DFT results

| formula | system | theory | result |
|---|---|---|---|
| (111) surface of aluminum, initially bare, with 10.9 fluorine atoms added per square nanometer | recoil ejection of AlF from the surface, 8.323 eV center-of-mass recoil of AlF along the outward normal, with its Al atom 1.55 Å below the highest atom and 4 Al-F bonds to the substrate, cell area 0.83 nm², T = 0 K, one trajectory | r2SCAN molecular dynamics | ejection angle from the surface normal as the AlF2 clears the surface 40 °; in-plane centre-of-mass kinetic energy of the AlF2 group as it comes free 0.23 eV; KE_rot + KE_vib of AlF2 as it clears the surface 0.39 eV; kinetic energy of the substrate when the AlF2 group clears the surface 0.66 eV; greatest atomic displacement in the substrate at the instant the recoiling AlF2 escapes 1.30 Å |
| m-HfO2(001), bare and reconstructed, then with O replaced by 2 F at 0.9 per nm² | recoil ejection of HfF from the surface, 23.85 eV outward normal kick, whole HfF moiety with shared ligands, anchored by 6 Hf-O and 1 F-Hf bonds, Hf 1.42 Å below the highest atom, 1.06 nm² cell, 0 K, 1 trajectory | r2SCAN molecular dynamics | ejection angle from the surface normal as the HfFO2 clears the surface 56 °; in-plane centre-of-mass kinetic energy of the HfFO2 group as it comes free 1.56 eV; KE_rot + KE_vib of HfFO2 as it clears the surface 0.62 eV; kinetic energy of the substrate when the HfFO2 group clears the surface 3.38 eV; greatest atomic displacement in the substrate at the instant the recoiling HfFO2 escapes 1.19 Å |
| α-cristobalite SiO2(101) with 4.9 F per nm², then modified (O replaced by 2 F: 0.6 per nm²) | recoil ejection of SiF2 from the surface, kick along the outward normal to the group SiF2 as a whole, which has 2 Si-O bonds to the surface and whose Si lies 1.00 Å below the highest atom, 1.63 nm² cell at 0 K, one trajectory after a recoil of 17.87 eV | r2SCAN molecular dynamics | ejection angle from the surface normal as the SiF2O clears the surface 36 °; in-plane centre-of-mass kinetic energy of the SiF2O group as it comes free 0.36 eV; KE_rot + KE_vib of SiF2O as it clears the surface 1.61 eV; kinetic energy of the substrate when the SiF2O group clears the surface 4.09 eV; greatest atomic displacement in the substrate at the instant the recoiling SiF2O escapes 0.74 Å |